transition-state theory on r²SCAN+rVV10 gives the reaction O-AlMe(OiPr)* → O-AlMe(OH)* + MeCH=CH2 (alkene elimination; following O-H* + AlMe2(OiPr) → O-AlMe(OiPr)* + CH4; the grafted Al is bonded to one O and one OH of the surface) on α-cristobalite SiO2(101) with single silanols (one OH per surface Si) at 4.9 per nm² (1.63 nm² surface cell) (remark: not checked against measurements) a log10(k/s⁻¹) at 100 °C of -12.0, a log10(k/s⁻¹) at 200 °C of -6.7, a log10(k/s⁻¹) at 300 °C of -3.2 and a log10(k/s⁻¹) at 400 °C of -0.8.
transition-state theory on r²SCAN+rVV10 predicts that the reaction Si2H6(g) → Si2H5* + H* (dissociative adsorption) at the two atoms of one dimer (bare Si and bare Si) on clean Si(001)-2×1, with one C atom in the nearest like top site that isn't bonded to the site (2.36 nm² cell) (remark: this method missed its lab check on barriers) has a log10 k (s⁻¹) for barrier crossing from the adsorbed state, 800 °C of 11.5 and a log10 k (s⁻¹) for barrier crossing from the adsorbed state, 1000 °C of 11.6.
transition-state theory on r²SCAN+rVV10 gives the reaction Si2H6(g) → SiH3* + SiH3* (dissociative adsorption) at the two atoms of one dimer (bare Si and bare Si) on H-covered silicon (001) surface with 2×1 periodicity, apart from the reaction site, containing one Ga atom in the nearest like top-layer site not bonded to the reaction site (no hydrogen adsorbed on gallium, 2.36 nm^2 supercell) (remark: this method missed its lab check on barriers) a log10 k (s⁻¹) for barrier crossing from the adsorbed state, 800 °C of 9.6 and a log10 k (s⁻¹) for barrier crossing from the adsorbed state, 1000 °C of 10.0.
transition-state theory on RPBE//r²SCAN+rVV10 predicts that the reaction SiCl2* → SiCl* + Cl* (decomposition of an adsorbed fragment; the group's Cl moves to a surface Ge atom that is bonded to its site) bridging neighbouring atoms of two dimers in one row (Si and Si) on otherwise clean Si0.5Ge0.5(001)-2×1, strained to the lattice of Si (−2.0%) (2.36 nm² cell) (remark: r2SCAN+rVV10 missed its lab check on barriers; one random arrangement of the alloy; the reference surface relaxed to a lower form) has a log10(k/s⁻¹) at 400 °C of 7.8, a log10(k/s⁻¹) at 600 °C of 8.9, a log10(k/s⁻¹) at 800 °C of 9.6 and a log10(k/s⁻¹) at 1000 °C of 10.1.
transition-state theory on RPBE//r²SCAN+rVV10 predicts that the etch step (*Si)Si(OH)3 + H2O(g) + NH3(g) → *SiH + NH3(g) + Si(OH)4(g) (H2O breaking the last Si-Si back bond, with NH3 as the proton's relay; once the site has reacted with 2 H2O) on (2×1) Si(100) with H on every dimer atom, one each (1.18 nm² surface cell) (remark: r2SCAN+rVV10 missed its lab check on barriers) has a log10 k (k in s⁻¹) at 25 °C, starting from the adsorbed state of -3.5, a log10 k (k in s⁻¹) at 250 °C, starting from the adsorbed state of 2.9 and a log10 k (k in s⁻¹) at 600 °C, starting from the adsorbed state of 6.3.
transition-state theory on rev-vdW-DF2//r²SCAN+rVV10 gives the reaction N-H* + N-HfCl3* → (N)2HfCl2* + HCl (later ligand exchange; following N-H* + HfCl4 → N-HfCl3* + HCl; the grafted Hf is bonded to one N and three NH2 of the surface) on β-Si3N4(0001) substrate with reactive-site densities of 6.0 NH2/nm² and 6.0 NH/nm² (1.50 nm² surface cell) (remark: r2SCAN+rVV10 missed its lab check on barriers; the products lie above the transition state) a log10(k/s⁻¹) at 100 °C of 0.3, a log10(k/s⁻¹) at 200 °C of 3.3, a log10(k/s⁻¹) at 300 °C of 5.2 and a log10(k/s⁻¹) at 400 °C of 6.6.
transition-state theory on RPBE//r²SCAN+rVV10 predicts that the reaction O-H* + O-ZrCl3* → (O)2ZrCl2* + HCl (later ligand exchange; following O-H* + ZrCl4 → O-ZrCl3* + HCl; the grafted Zr is bonded to one O and two OH of the surface) on hydroxylated (0001) surface of α-Al2O3 with a bridging OH density of 15.3 nm⁻² (1.37 nm² surface cell) (remark: r2SCAN+rVV10 missed its lab check on barriers; other bonds change too; the products lie above the transition state) has a log10(k/s⁻¹) at 100 °C of -5.2, a log10(k/s⁻¹) at 200 °C of -1.3, a log10(k/s⁻¹) at 300 °C of 1.3 and a log10(k/s⁻¹) at 400 °C of 3.1.
transition-state theory on r²SCAN+rVV10 gives the reaction O-H* + HfCl4 → O-HfCl3* + HCl (first ligand exchange) on hydroxylated bixbyite Y2O3(111) with 3.1×10¹⁴ cm⁻² bridging OH groups (1.94 nm² surface cell) (remark: this method missed its lab check on barriers; a barrierless path may exist; a lower path may exist; the products lie above the transition state; the saddle may be that of another motion) a log10 k (s⁻¹) for barrier crossing from the adsorbed state, 100 °C of -6.7, a log10 k (s⁻¹) for barrier crossing from the adsorbed state, 200 °C of -2.4, a log10 k (s⁻¹) for barrier crossing from the adsorbed state, 300 °C of 0.5 and a log10 k (s⁻¹) for barrier crossing from the adsorbed state, 400 °C of 2.5.
transition-state theory on r²SCAN+rVV10 predicts that the reaction O-ZnEt* + O3 → O-Zn(OOOEt)* (oxidant's insertion; following O-H* + ZnEt2 → O-ZnEt* + C2H6; the grafted Zn is bonded to one O and one OH of the surface) on wurtzite ZnO(0001) with a bridging hydroxyl coverage of 5.6 OH/nm² (1.08 nm² surface cell) (remark: not checked against measurements; an electron probably moves on adsorption; its electronic state is in doubt; one determinant describes ozone poorly; the polar slab has an unscreened field; the surface has already gained unpaired spins) has a log10 k (s⁻¹) for barrier crossing from the adsorbed state, 100 °C of 8.2, a log10 k (s⁻¹) for barrier crossing from the adsorbed state, 200 °C of 9.3, a log10 k (s⁻¹) for barrier crossing from the adsorbed state, 300 °C of 10.1 and a log10 k (s⁻¹) for barrier crossing from the adsorbed state, 400 °C of 10.6.
transition-state theory on rev-vdW-DF2//r²SCAN+rVV10 gives the reaction O-H* + O-Hf(NMe2)3* → (O)2Hf(NMe2)2* + HNMe2 (later ligand exchange; following O-H* + Hf(NMe2)4 → O-Hf(NMe2)3* + HNMe2; the grafted Hf is bonded to one O and two OH of the surface) on hydroxyl-covered (0001) face of hexagonal La2O3 with an areal density of 10.0 OH nm⁻² (1.20 nm² surface cell) (remark: r2SCAN+rVV10 missed its lab check on barriers) a log10(k/s⁻¹) at 100 °C of 11.2, a log10(k/s⁻¹) at 200 °C of 11.5, a log10(k/s⁻¹) at 300 °C of 11.7 and a log10(k/s⁻¹) at 400 °C of 11.9.
transition-state theory on r²SCAN+rVV10 gives the reaction H* + H* → H2(g) (recombinative desorption) at neighbouring atoms of two dimers in one row (Ge-H and Ge-H) on otherwise bare Ge0.875Sn0.125(001)-2×1 surface, biaxially strained by −1.9% to match the in-plane lattice of Ge (2.56 nm² surface cell) (remark: this method missed its lab check on barriers; a state with two lone dangling bonds may have a lower, spin-polarized form; one random arrangement of the alloy) a log10(k/s⁻¹) at 300 °C of 1.7, a log10(k/s⁻¹) at 400 °C of 3.4 and a log10(k/s⁻¹) at 500 °C of 4.6.
transition-state theory on ωB97M-V//r²SCAN+rVV10 predicts that the reaction Cl* + H* → HCl(g) (recombinative desorption; both atoms leave one Ge atom) with both atoms from the first of two neighbouring top atoms that aren't dimerised (GeH-Cl and GeH-H) on otherwise H-covered Ge(001) with a (2×1) reconstruction (2.56 nm² surface cell) (remark: r2SCAN+rVV10 missed its lab check on barriers) has a log10(k/s⁻¹) at 300 °C of -5.1, a log10(k/s⁻¹) at 400 °C of -2.3 and a log10(k/s⁻¹) at 500 °C of -0.2.